When the initial uptake of Mo(CO)6 after the inhibitor benzenethiol (100 Pa; a full layer wherever it stays) on bare W(110) vs. amorphous Si3N4 (4.3 nm⁻² NH2, 4.3 nm⁻² NH) (precursor pressure at the surface 10 Pa) is calculated with transition-state theory on optB88-vdW//r2SCAN+rVV10 (no better than guessing on published processes) (remark: r2SCAN+rVV10 missed its lab check on sticking probabilities; first steps on ideal surfaces, not a film's selectivity; one patch of a glass that a learned potential made; the slab has a lower form; this approach missed its lab check on selectivity; uptake on W(110) is rough), the log10 of the uptake rate on W(110) over that on Si3N4 (150 °C) is 6.9, the log10 of the uptake rate on W(110) over that on Si3N4 (250 °C) is 5.2 and the log10 of the uptake rate on W(110) over that on Si3N4 (350 °C) is 18.0.